{"compound": "GaN(0001) (initially 0.75 ML OH + 0.25 ML H₂O filling the Ga top sites) with 5.7 Cl atoms per nm² in place of OH", "system": "removal of one surface atom as GaCl3(g), cell area 1.05 nm²", "method": "HSE06//r2SCAN+rVV10", "remark": "not checked against measurements; a rebuilt layer, which a real surface needn't reach; an upper bound; the polar slab has an unscreened field; the starting surface has a lower form", "removal energy (at the easiest site found, with any ligands taken from the surface) [eV]": 5.32}